According to transition-state theory on HSE06-D3(BJ)//r2SCAN+rVV10, the reaction CoCp(CO)2 → Co(C5H5)(CO)* + CO (CoCp(CO)2 = dicarbonyl(cyclopentadienyl)cobalt) on a-Si3N4 slab terminated by NH2 (4.3 nm⁻²) and NH (4.3 nm⁻²) (1.16 nm² supercell, gas pressure 10 Pa) (remark: r2SCAN+rVV10 missed its lab check on sticking probabilities; a spin crossing wasn't calculated; its edge-sharing tetrahedra may be unusually reactive; its electronic state is in doubt; one patch of a glass that a learned potential made; the slab has a lower form; with estimated vibrations) has a log10 of the net rate per site in s⁻¹, ignoring competing reactions (150 °C) of -7.0, a log10 of the net rate per site in s⁻¹, ignoring competing reactions (250 °C) of -6.1, a log10 of the net rate per site in s⁻¹, ignoring competing reactions (350 °C) of -5.4 and a log10 of the net rate per site in s⁻¹, ignoring competing reactions (450 °C) of -4.9.

At the transition-state theory on r2SCAN+rVV10 level, the reaction [C5H7O2]* + MoOCl4 → Cl* + [C5H7O2]MoOCl3* at a full inhibitor layer of acetylacetone (enol) (bound by Hacac → C5H7O2* + ½ H2; 2.7 per nm²) on bare W(110) (1.48 nm² cell, gas at 10 Pa) (remark: not checked against measurements; each molecule is taken to wait as the bound ion; from a constrained structure, not a true saddle; other bonds change too; the adsorbed precursor is ionized, so this holds only at about one per cell; the product can fall back, so it assumes a further step that takes 1 s; the top may be a constrained point on the way into the layer; with estimated vibrations) shows a log10 of the net rate per site in s⁻¹, ignoring competing reactions (250 °C) of -3.5, a log10 of the net rate per site in s⁻¹, ignoring competing reactions (400 °C) of -3.3 and a log10 of the net rate per site in s⁻¹, ignoring competing reactions (550 °C) of -5.0.

At the transition-state theory on rev-vdW-DF2//r2SCAN+rVV10 level, the reaction aniline → NHPh* + H* (by N-H scission, opening one of the surface's Si-O bonds) on amorphous SiO2 slab bearing 4.1 surface Si-CH3 groups per nm² (1.45 nm² supercell, gas pressure 10 Pa) (remark: this method missed its lab check on sticking probabilities; may include the release of crowding strain; one patch of a glass that a learned potential made; the product can fall back, so it assumes a further step that takes 1 s; the saddle covers only part of the step; the slab may have a lower form) shows a log10 of the net rate per site in s⁻¹, ignoring competing reactions (150 °C) of -11.9, a log10 of the net rate per site in s⁻¹, ignoring competing reactions (250 °C) of -12.2, a log10 of the net rate per site in s⁻¹, ignoring competing reactions (350 °C) of -12.5 and a log10 of the net rate per site in s⁻¹, ignoring competing reactions (450 °C) of -12.6.

At the transition-state theory on r2SCAN+rVV10 level, the reaction AlMe3 → AlMe2* + Me* (AlMe3 = trimethylaluminium) at a full inhibitor layer of acetic acid (bound by AcOH → C2H3O2* + ½ H2; 7.6 per nm²), less one molecule per cell, on bare ruthenium(0001) (1.57 nm² supercell, gas pressure 10 Pa) (remark: not checked against measurements; from a constrained structure, not a true saddle; the product can fall back, so it assumes a further step that takes 1 s; the top may be a constrained point on the way into the layer; with estimated vibrations) shows a log10 of the net rate per site in s⁻¹, ignoring competing reactions (150 °C) of 4.4, a log10 of the net rate per site in s⁻¹, ignoring competing reactions (250 °C) of 2.1 and a log10 of the net rate per site in s⁻¹, ignoring competing reactions (350 °C) of -0.5.

According to transition-state theory on optB88-vdW//r2SCAN+rVV10, the reaction toluidine → C7H8N* + H* (by C-H scission, on the surface's metal atoms; toluidine = p-toluidine) on clean TiN (100) facet (1.16 nm² supercell, gas pressure 10 Pa) (remark: r2SCAN+rVV10 missed its lab check on sticking probabilities; assumes that the H is carried off) has a log10 of the net rate per site in s⁻¹, ignoring competing reactions (150 °C) of -4.3, a log10 of the net rate per site in s⁻¹, ignoring competing reactions (250 °C) of -1.8, a log10 of the net rate per site in s⁻¹, ignoring competing reactions (350 °C) of -1.6 and a log10 of the net rate per site in s⁻¹, ignoring competing reactions (450 °C) of -1.5.

According to transition-state theory on HSE06-D3(BJ)//r2SCAN+rVV10, the reaction SiMe2(NMe2)2 → SiMe2(NMe2)* + NMe2* (SiMe2(NMe2)2 = bis(dimethylamino)dimethylsilane) on a-TiO2 slab with 4.1 surface OH per nm² (1.46 nm² supercell, gas pressure 10 Pa) (remark: r2SCAN+rVV10 missed its lab check on sticking probabilities; a lower path may exist; one patch of a glass that a learned potential made; the product can fall back, so it assumes a further step that takes 1 s; with estimated vibrations) has a log10 of the net rate per site in s⁻¹, ignoring competing reactions (150 °C) of -3.3, a log10 of the net rate per site in s⁻¹, ignoring competing reactions (250 °C) of -4.3, a log10 of the net rate per site in s⁻¹, ignoring competing reactions (350 °C) of -6.5 and a log10 of the net rate per site in s⁻¹, ignoring competing reactions (450 °C) of -8.1.

At the transition-state theory on rev-vdW-DF2//r2SCAN+rVV10 level, the reaction MoO2(acac)2 → MoO(acac)2* + O* (MoO2(acac)2 = bis(acetylacetonato)dioxomolybdenum) at a full inhibitor layer of bis(dimethylamino)dimethylsilane (bound by SiMe2(NMe2)2 → SiC6H17N2* + ½ H2; 2.0 per nm²) on bare Mo(110) (1.54 nm² cell, gas at 10 Pa) (remark: not checked against measurements; from a constrained structure, not a true saddle; the adsorbed precursor is ionized, so this holds only at about one per cell; the inhibitors move aside, over an unknown barrier; the product can fall back, so it assumes a further step that takes 1 s; the rate leaves out the wait in a deeper state, so may be far too fast; the top may be a constrained point on the way into the layer; with estimated vibrations) shows a log10 of the net rate per site in s⁻¹, ignoring competing reactions (150 °C) of -9.6, a log10 of the net rate per site in s⁻¹, ignoring competing reactions (250 °C) of -11.3 and a log10 of the net rate per site in s⁻¹, ignoring competing reactions (350 °C) of -12.5.

According to transition-state theory on rev-vdW-DF2//r2SCAN+rVV10, the reaction Ru(EtCp)2 → C14H17Ru* + H* (by C-H scission, and then H2O leaves to the gas; Ru(EtCp)2 = bis(ethylcyclopentadienyl)ruthenium) at a full inhibitor layer of aniline (bound by aniline + OH* → C6H6N* + H2O; 3.6 per nm²), less one molecule per cell, on wurtzite-structure (B4) CoO(0001) with 5.7 bridging OH per nm², standing in for the native oxide of cobalt (1.40 nm² supercell, gas pressure 10 Pa) (remark: not checked against measurements; an unconfirmed saddle; other bonds change too; the reference layer relaxed to a lower form; this method nearly closes the oxide's gap; with estimated vibrations) has a log10 of the net rate per site in s⁻¹, ignoring competing reactions (150 °C) of -17.3, a log10 of the net rate per site in s⁻¹, ignoring competing reactions (250 °C) of -13.5 and a log10 of the net rate per site in s⁻¹, ignoring competing reactions (350 °C) of -10.9.

According to transition-state theory on optB88-vdW//r2SCAN+rVV10, the reaction OH* + tBuCOOH → O2CtBu* + H2O (tBuCOOH = pivalic acid) on a-Al2O3 slab with 7.2 surface OH per nm² (1.11 nm² supercell, gas pressure 10 Pa) (remark: r2SCAN+rVV10 missed its lab check on sticking probabilities; includes a surface proton's move; one patch of a glass that a learned potential made; other bonds change too; the slab has a lower form; with estimated vibrations) has a log10 of the net rate per site in s⁻¹, ignoring competing reactions (150 °C) of 1.2, a log10 of the net rate per site in s⁻¹, ignoring competing reactions (250 °C) of 3.8, a log10 of the net rate per site in s⁻¹, ignoring competing reactions (350 °C) of 3.9 and a log10 of the net rate per site in s⁻¹, ignoring competing reactions (450 °C) of 3.6.

At the transition-state theory on r2SCAN+rVV10 level, the reaction MoO2Cl2 → MoO2Cl* + Cl* at a full inhibitor layer of (dimethylamino)trimethylsilane (bound by SiMe3(NMe2) → SiC5H14N* + ½ H2; 1.8 per nm²) on bare platinum(111) (1.67 nm² supercell, gas pressure 10 Pa) (remark: not checked against measurements; the product can fall back, so it assumes a further step that takes 1 s; with estimated vibrations) shows a log10 of the net rate per site in s⁻¹, ignoring competing reactions (250 °C) of -1.1, a log10 of the net rate per site in s⁻¹, ignoring competing reactions (400 °C) of -3.7 and a log10 of the net rate per site in s⁻¹, ignoring competing reactions (550 °C) of -5.4.

According to transition-state theory on HSE06-D3(BJ)//r2SCAN+rVV10, the reaction C3H9OSi* + H2O → C3H10OSi + OH* at a full inhibitor layer of (dimethylamino)trimethylsilane (bound by SiMe3(NMe2) + H* → SiC3H9* + C2H7N; 3.9 per nm²) on amorphous Ta2O5 with 4.7 OH per nm² (1.27 nm² cell, gas at 10 Pa) (remark: r2SCAN+rVV10 missed its lab check on layers' densities and losses; one patch of a glass that a learned potential made; the loss may only thin the layer; the slab has a lower form) has a log10 of the net rate per site in s⁻¹, ignoring competing reactions (150 °C) of -1.6, a log10 of the net rate per site in s⁻¹, ignoring competing reactions (250 °C) of -1.0, a log10 of the net rate per site in s⁻¹, ignoring competing reactions (350 °C) of -0.6 and a log10 of the net rate per site in s⁻¹, ignoring competing reactions (450 °C) of -0.3.

At the transition-state theory on r2SCAN+rVV10 level, the reaction C2H5* + H2 → C2H6 + H* at a full inhibitor layer of iodoethane (bound by EtI → C2H5* + I*; 2.7 per nm²) on bare copper(111) (1.48 nm² supercell, gas pressure 10 Pa) (remark: this method missed its lab check on layers' densities and losses) shows a log10 of the net rate per site in s⁻¹, ignoring competing reactions (150 °C) of -2.4, a log10 of the net rate per site in s⁻¹, ignoring competing reactions (250 °C) of -1.4, a log10 of the net rate per site in s⁻¹, ignoring competing reactions (350 °C) of -0.6 and a log10 of the net rate per site in s⁻¹, ignoring competing reactions (450 °C) of -0.1.

According to transition-state theory on optB88-vdW//r2SCAN+rVV10, the reaction O-[C3H9Si]* + Zr(NMe2)4 → O-Zr(NMe2)3* + [C3H9Si]NMe2 (Zr(NMe2)4 = tetrakis(dimethylamido)zirconium) at a full inhibitor layer of (dimethylamino)trimethylsilane (bound by SiMe3(NMe2) + H* → SiC3H9* + C2H7N; 3.0 per nm²), less one molecule per cell, on hydroxylated m-ZrO2(-111) slab carrying 4.5 bridging OH per nm² (1.33 nm² supercell, gas pressure 10 Pa) (remark: not checked against measurements; from a constrained structure, not a true saddle; the top may be a constrained point on the way into the layer; with estimated vibrations) has a log10 of the net rate per site in s⁻¹, ignoring competing reactions (150 °C) of -10.1, a log10 of the net rate per site in s⁻¹, ignoring competing reactions (250 °C) of -9.3 and a log10 of the net rate per site in s⁻¹, ignoring competing reactions (350 °C) of -8.8.

According to transition-state theory on r2SCAN+rVV10, the reaction Si-H* + Ru(C6H6)(chd) → Si-Ru(chd)(C6H6·H)* (Ru(C6H6)(chd) = (benzene)(1,3-cyclohexadiene)ruthenium) on H-capped silicon (100)-(2×1) surface, one H on each atom of the dimers (1.18 nm² supercell, gas pressure 10 Pa) (remark: this method missed its lab check on sticking probabilities; a higher saddle may lie on the way; a lower path may exist; an unconfirmed saddle; the product can fall back, so it assumes a further step that takes 1 s) has a log10 of the net rate per site in s⁻¹, ignoring competing reactions (150 °C) of -10.0, a log10 of the net rate per site in s⁻¹, ignoring competing reactions (250 °C) of -11.0, a log10 of the net rate per site in s⁻¹, ignoring competing reactions (350 °C) of -11.6 and a log10 of the net rate per site in s⁻¹, ignoring competing reactions (450 °C) of -12.1.

According to transition-state theory on HSE06-D3(BJ)//r2SCAN+rVV10, the reaction HfCp(OMe)3 → Hf(C5H5)(OMe)2* + OMe* (with one of the surface's OH pulled off it and onto the Hf, so that the unit has no bond to the surface; HfCp(OMe)3 = (cyclopentadienyl)trimethoxohafnium) on native copper oxide modeled as Cu2O(100) with 5.6 bridging OH nm⁻² (1.43 nm² supercell, gas pressure 10 Pa) (remark: r2SCAN+rVV10 missed its lab check on sticking probabilities; a product has no bond to the surface, and might desorb; the product can fall back, so it assumes a further step that takes 1 s; with estimated vibrations) has a log10 of the net rate per site in s⁻¹, ignoring competing reactions (150 °C) of -2.2, a log10 of the net rate per site in s⁻¹, ignoring competing reactions (250 °C) of -5.1, a log10 of the net rate per site in s⁻¹, ignoring competing reactions (350 °C) of -7.1 and a log10 of the net rate per site in s⁻¹, ignoring competing reactions (450 °C) of -8.5.